Calculated properties

According to r²SCAN+rVV10 on rev-vdW-DF2 geometries, an ordered monolayer of the sulfonic acid C4H10O3S (R-SO3H → RSO3* + ½ H2, R = butyl) on clean Ni(111) single-crystal surface (3.21 molecules per nm², 1 per cell) (remark: this kind of calculation missed its lab check; such changes were mostly too negative) has a ΔWF upon coating of 0.00 eV.

At the rev-vdW-DF2 level, an ordered monolayer of the alkyne C8H6 (Ge-H* + R-C≡CH → Ge-CH=CHR*, R = phenyl) on H-terminated Ge(111) (one H per surface Ge atom) (4.81 molecules per nm², 2 per cell) (remark: this kind of calculation missed its lab check; such changes were mostly too negative) shows a work function shift ΔΦ on coating (vacuum-level step, excluding band bending) of -1.00 eV.

At the rev-vdW-DF2 level, an ordered monolayer of the phosphonic acid C12H27O3P (R-PO(OH)2 → RPO3* + H2, R = dodecyl) on clean Ag(111) single-crystal surface (3.97 molecules per nm², 2 per cell) (remark: this kind of calculation missed its lab check; such changes were mostly too negative) shows a ΔWF upon coating of 0.51 eV.

At the rev-vdW-DF2 level, an ordered monolayer of the phosphonic acid C11H23O3P (R-PO(OH)2 → RPO3H* + ½ H2, R = undec-10-enyl) on clean Al(111) single-crystal surface (4.15 molecules per nm², 2 per cell) (remark: this kind of calculation missed its lab check; such changes were mostly too negative; a thicker slab binds a little more weakly) shows a ΔWF upon coating of -1.46 eV.

At the r²SCAN+rVV10 on rev-vdW-DF2 geometries level, an ordered monolayer of the carboxylic acid C11H5F17O2 (R-COOH → RCOO* + ½ H2, R = 1H,1H,2H,2H-perfluorodecyl) on bare WC(0001), ending in W (2.28 molecules per nm², 1 per cell) (remark: this kind of calculation missed its lab check; such changes were mostly too negative; a carboxylate has bent over, and binds through its carbon too) shows a ΔWF upon coating of -0.48 eV.

According to BEEF-vdW on rev-vdW-DF2 geometries, an ordered monolayer of the amine C12H27N (R-NH2 → RNH2*, R = dodecyl) on clean Ir(111) single-crystal surface (5.24 molecules per nm², 1 per cell) (remark: this kind of calculation missed its lab check; such changes were mostly too negative) has a ΔWF upon coating of -3.64 eV.

At the rev-vdW-DF2 level, an ordered monolayer of the carboxylic acid C8H8O2 (R-COOH → RCOO* + ½ H2, R = benzyl) on clean Ru(0001) single-crystal surface (4.54 molecules per nm², 2 per cell) (remark: this kind of calculation missed its lab check; such changes were mostly too negative) shows a ΔWF upon coating of -1.39 eV.

At the optB88-vdW on rev-vdW-DF2 geometries level, an ordered monolayer of the carboxylic acid C13H26O2 (R-COOH → RCOO* + ½ H2, R = dodecyl) on bare θ-TaN(0001), Ta termination (4.48 molecules per nm², 1 per cell) (remark: this kind of calculation missed its lab check; such changes were mostly too negative; noisy by about 0.05 eV; a carboxylate has bent over, and binds through its carbon too) shows a ΔWF upon coating of -2.31 eV.

At the r²SCAN+rVV10 on rev-vdW-DF2 geometries level, an ordered monolayer of the sulfonic acid C4H10O3S (R-SO3H → RSO3* + H*, R = butyl, H* on a surface anion) on bare monoclinic HfO2(-111) (2.29 molecules per nm², 1 per cell) (remark: this kind of calculation missed its lab check; such changes were mostly too negative) shows a work function shift ΔΦ on coating (vacuum-level step, excluding band bending) of -1.63 eV.

At the rev-vdW-DF2 level, an ordered monolayer of the carboxylic acid C7HF5O2 (R-COOH → RCOO* + H*, R = pentafluorophenyl, H* on a surface anion) on pristine (110) surface of rutile TiO2 (2.09 molecules per nm², 2 per cell) (remark: this kind of calculation missed its lab check; sensitive to the slab's thickness; such changes were mostly too negative) shows a work function shift ΔΦ on coating (vacuum-level step, excluding band bending) of -0.57 eV.

At the r²SCAN+rVV10 on rev-vdW-DF2 geometries level, an ordered monolayer of the phosphonic acid C6H7O3P (R-PO(OH)2 → RPO3H* + ½ H2, R = phenyl) on clean Rh(111) single-crystal surface (4.02 molecules per nm², 2 per cell) (remark: this kind of calculation missed its lab check; such changes were mostly too negative) shows a ΔWF upon coating of -1.65 eV.

At the rev-vdW-DF2 level, an ordered monolayer of the carboxylic acid C7HF5O2 (R-COOH → RCOO* + ½ H2, R = pentafluorophenyl) on clean Cu(100) single-crystal surface (3.16 molecules per nm², 2 per cell) (remark: this kind of calculation missed its lab check; such changes were mostly too negative) shows a ΔWF upon coating of 0.13 eV.